Computed values

* GeBi2Te4 on WSTe: r²SCAN+rVV10 (remark: unreliable, as it has next to no gap) binding energy E_b 16.3 meV/Å², interface spacing 3.80 Å, interfacial dipole shift 0.117 eV
* vertical BiITe/InSe heterostructure of monolayers: r²SCAN+rVV10 binding energy E_b 11.5 meV/Å², interface spacing 3.58 Å, interfacial dipole shift -0.0333 eV